First-principles data

Within PBEsol on r2SCAN geometries, a Ru vacancy (4.2 Å into the electrode from the electrode's outer plane; nearest its centre are Ru at 2.6 Å, Ru at 2.6 Å and Ru at 2.6 Å) in a stack of Ru(0001)/amorphous SiO2/Ru(0001) with an excess of 1.1 O atoms nm⁻² (remark: atoms' shifts narrowly missed their lab check; one small model of the interface) is found to have an initial-state Ru 3d binding-energy shift caused by the defect (mean over 3 atoms 3.8 Å from the defect's centre, the lower in value of 2 sorts there) of -0.02 eV and an initial-state Ru 3d binding-energy shift caused by the defect (one atom 3.8 Å from the defect's centre, the higher in value of 2 sorts there) of 0.05 eV.